First-principles data

Formula, System, Method, Remark, Lower-bound log10 uptake selectivity (rate on bare Ge over rate on SiO2) at 500 °C, Lower-bound log10 uptake selectivity (rate on bare Ge over rate on SiO2) at 600 °C, log₁₀ of the bare Ge to SiO2 uptake-rate ratio at 500 °C (upper limit), log₁₀ of the bare Ge to SiO2 uptake-rate ratio at 600 °C (upper limit)
unpassivated Ge(100) with a p(2×2) asymmetric-dimer structure compared to a-SiO2 with 4.1 OH sites per square nanometer, "initial uptake of PCl3 with no inhibitor, precursor gas at 10 Pa", transition-state theory on r2SCAN+rVV10 (no better than guessing on published processes), "this method missed its lab check on sticking probabilities; first steps on ideal surfaces, not a film's selectivity; one patch of a glass that a learned potential made; the limits are for a further step that takes 1 s or no time; the slab has a lower form; this approach missed its lab check on selectivity; uptake on bare Ge may be too low", 7.2, 4.9, 8.7, 7.7